formula  symmetry  system  measured  method  remark  result
Sc₃PdNi₂  P4/mmm, tetragonal  (110) face, film 9.0 angstroms in thickness  -  PBEsol  -  density of states within about 0.2 eV of the Fermi level 0.666 states/eV per atom
BaMg2AgZn  I4mm  (100) surface, 6.8 Å film  -  MS0  doubtful: it includes the strain energy of another functional's geometry  surface energy 0.7 J/m2
YAgSe₂  P3̄m1, trigonal  (112̄0) face, film 4.0 angstroms in thickness  -  HSE06  -  ionization energy 6.0 eV
In₄GaAlN₆  P3, trigonal  neutral indium-site vacancy (site 1 of 2), cell size N_atoms = 36  -  PBEsol  -  net spin moment of the cell 3 μB; largest spin moment on one atom 0.541 μB
HfMnRhGe  F4̄3m, cubic  -  -  HSE06  -  volume 14 Å³/atom
La₂Cu₂O₅  Pbam, orthorhombic  (100) face, film 8.1 angstroms in thickness  -  HSE03  -  density of states within about 0.2 eV of the Fermi level 0.328 states/eV per atom
Pb₂Cd₂SnSe₅  R3̄m, rhombohedral  (100) face, film 10.7 angstroms in thickness  -  HSEsol  -  electron affinity 4.1 eV
Ti3NiS6  P-31c  -  -  GFN1-xTB (tight binding)  -  density of states within about 0.4 eV of the Fermi level 1.937 states/eV per atom
Cu₂SiS₃  Fdd2, orthorhombic  -  Cu2SiS3 (phase not stated): band gap 2.56 eV  PBEsol  -  theoretical band gap 0.9 eV
Ti₄AlN₂O  Amm2, orthorhombic  -  -  r2SCAN  -  density of states within about 0.4 eV of the Fermi level 0.457 states/eV per atom
Ir₃Pt  C2/m, monoclinic  substitutional silver on the platinum site, substituted fraction x = 1/9  -  vdW-DF2  -  density of states within about 0.4 eV of the Fermi level 1.081 states/eV per atom
KZnP  P6₃/mmc, hexagonal  (112̄0) face, film 4.0 angstroms in thickness  -  r2SCAN+rVV10  -  surface energy 0.6 J/m2